DFT results

[HSE06@PBE] Cd2SeTe (space group No. 156), (0001) plane strained biaxially by +0.75%: calculated band gap = 0.86 eV